Zr2Co3Ga (space group P63/mmc) (compare: mixture) was studied in PBEsol against the same mixture relaxed again, where its energy in PBEsol above the mixture of its competing phases equals -62 meV per atom.